r²SCAN+U run on Ni2(BO3)(BrO3) (R3) finished: ρ_calc = 4.91 g cm⁻³, ΔE vs. competing phases = 120 meV atom⁻¹